crystal & space group & system & functional & result \\
\hline
Cs$_2$PdF$_3$Cl & Amm2 & - & DFT-r2SCAN & ΔH$_f$ -2.2 eV atom⁻¹ \\
CuZnAs & P6$_3$mc & -4.5% (11$\bar{2}$0) biaxial strain & revTPSS & computed E$_{gap}$ 0.0 eV \\
Fe$_8$Ag & I4/mmm & - & DFT-PBEsol & length of lattice vector a 8.570 Å; lattice parameter c 2.888 Å; ρ 8.684 g/cc; mean nearest-neighbor separation 2.399 Å \\
Mn$_4$Pt$_2$CuAg & C222 & - & optB88-vdW & DOS near E$_F$ (about ±0.2 eV) 0.431 states/eV per atom; near-E$_F$ spin polarization -4.21 %; largest local magnetic moment (spin contribution) 3.728 μ_B \\